HISS predicts that MnFe2Ni (P4mm, No. 99) has a net magnetic moment of 2.5 μB per atom.
DFT (LDA) predicts that Mo2Ru3Ni (11-20) (P-6m2, No. 187) (4.1 Å thin film) has a net magnetic moment of 0.0 μB per atom.
BEEF-vdW predicts that Co4Pd (10-11) (P-3m1, No. 164) (8.8 Å thin film) has a net magnetic moment of 1.5 μB per atom.
PBEsol+SOC predicts that DyTlSe2 (R-3m, No. 166) has a net magnetic moment of 1.2 μB per atom.